First-principles data

aluminum arsenide, vacancy on the arsenic sublattice, total magnetic moment 0 μB for q = +3 and 1 μB for q = +2
functional: HSE06 hybrid DFT
remark: one charge is never the lowest (negative U); such values missed their lab check
relaxation energy (charge +3, from the geometry of charge +2): 0.61 eV
Huang Rhys factor (charge +3, from the geometry of charge +2): 32
effective phonon energy (charge +3, along the +3/+2 configuration coordinate): 19 meV
relaxation energy (charge +2, from the geometry of charge +3): 0.43 eV
Huang Rhys factor (charge +2, from the geometry of charge +3): 23
effective phonon energy (charge +2, along the +3/+2 configuration coordinate): 18 meV

the reaction MoO2Br2* + B* → MoO2Br* + BBr* on Mo(110) precovered with 23.2 B per nm², 1.12 nm² cell
functional: optB88-vdW//rev-vdW-DF2
remark: the same calculation in rev-vdW-DF2 missed its lab check on clean surfaces' barriers
energy of the transition state less that on the clean surface, both relative to the gas: 2.35 eV